Simulation summary

r²SCAN run on Ti3Nb in Amm2 finished: ΔEf = 0.06 eV/atom
HSE06 run on MgCdSSe in P3m1, Al on the Mg site (AlMg) (next to 4 Se), sublattice concentration 1/8 finished: calculated widest DOS gap near the Fermi level EF = 2.520 eV, calculated energy gap between occupied and unoccupied states = 0.000 eV
vdW-DF-cx run on (11-20) Au2SnSb surface in R3m, 6.2 Å thick film finished: mean density of states in a window of roughly ±0.2 eV centred on EF = 0.489 states/eV per atom
vdW-DF2 run on BN in P-6m2, Au on the B site (AuB) (site 1 of 2), x_Au = 12.5% (remark: doubtful) finished: total spin magnetic moment of the cell = 0.389 μB, maximum site-projected spin moment = 0.091 μB
r²SCAN+D3(BJ) run on At2Br in C2 finished: cell parameter a = 7.568 Å, cell parameter along the b axis = 4.799 Å, unit-cell parameter c = 14.23 Å, mass density = 6.456 g cm⁻³, mean NN distance = 2.858 Å, β (conventional cell) = 95.73 degrees
r²SCAN run on Ni18Al4GaSi in I4/mmm finished: mean atomic volume = 10.9 A^3/atom
PBEsol0 run on RbKTlFeO4 in I-4 (remark: not the ground state; doubtful: it includes the strain energy of another functional's geometry) finished: mixing enthalpy with respect to I-4 K2TlFeO4 and I-4 Rb2TlFeO4 = 8.913 meV per atom
HSE06 run on Rb4IrO4 in I4/m, (100) surface, 4.1 Å film (remark: not the ground state) finished: electron affinity (EA) = 1.19 eV
r²SCAN+SOC run on Zr4RhCo in I422, neutral B interstitial, 24-atom cell, from the pure elements (remark: doubtful: it includes the strain energy of another functional's geometry) finished: defect formation enthalpy ΔHf = -0.22 eV
r²SCAN run on ZnIn2SSe3 in P1, I on the Se site (ISe) (site 2 of 3), sublattice concentration 1/15 finished: cell parameter a = 5.748 Å, cell parameter along the b axis = 5.739 Å, unit-cell parameter c = 7.065 Å, average nearest-neighbor distance at the 3-coordinate dopant site = 2.922 Å, per-atom volume change ΔV/V0 = 3.032 %
HSE06 run on ScAgSe2 in R3m, neutral Se interstitial, 28-atom cell finished: calculated widest DOS gap near the Fermi level EF = 1.726 eV, calculated energy gap between occupied and unoccupied states = 1.726 eV
HSE03 run on Hf4NbS10 in C2/m, P substituting for S (site 3 of 5), 1 in 30 (remark: doubtful: the cells may differ in a second way, such as a distortion that only some of them made, so their differences needn't come from the stated change) finished: mean density of states in a window of roughly ±0.4 eV centred on EF = 0.050 states/eV per atom
PBEsol+D3(BJ) run on Mg3Ga in P-6m2 (remark: doubtful) finished: mean density of states in a window of roughly ±0.4 eV centred on EF = 0.419 states/eV per atom
BEEF-vdW run on (10-11) Mo3N2 surface in R-3c, 6.2 Å thick film finished: vacuum work function = 4.35 eV
OFR2 run on Hf3Zr3CoSb2 in P-62m, neutral Zr vacancy, 27-atom cell, from the pure elements (remark: doubtful: it includes the strain energy of another functional's geometry) finished: defect formation enthalpy ΔHf = 2.96 eV
r²SCAN run on Ga2Al2AsSb3 in Cm, (010) surface, 8.5 Å film finished: γ_surf = 0.61 J m-2
PET-MAD-S 1.6 (machine-learned potential) run on TiNbSi in P-62m finished: ΔEf = -0.74 eV/atom
rev-vdW-DF2 run on In2AlPSbAs in Pm finished: power reflection coefficient at 589 nm = 39.87 %, index of refraction n for 589 nm light = 4.077, imaginary part of the refractive index at 589 nm = 1.160, index of refraction n for 193 nm light = 0.912, imaginary part of the refractive index at 193 nm = 2.276
OFR2 run on Cd3S2Te in Cm, neutral Te vacancy (site 2 of 2), 36-atom cell, from the pure elements (remark: doubtful: it includes the strain energy of another functional's geometry) finished: defect formation enthalpy ΔHf = 2.42 eV
r²SCAN run on (010) PdNiAu2Sn6 surface in P21/c, 9.6 Å thick film finished: vacuum work function = 4.26 eV
r²SCAN run on HfTi2VO8 in Immm, (010) surface, 9.8 Å film finished: vacuum work function = 5.28 eV
LDA run on VTeI in P21/m, isolated sheet, layer count 2 finished: valence band maximum below the vacuum level = 4.92 eV
r²SCAN run on Tl2TiO3 in Pnma (remark: doubtful: the cells may differ in a second way, such as a distortion that only some of them made, so their differences needn't come from the stated change) finished: calculated energy gap = 1.72 eV
r²SCAN run on (110) LaCN2F surface in P21/m, 6.3 Å thick film finished: γ_surf = 0.56 J m-2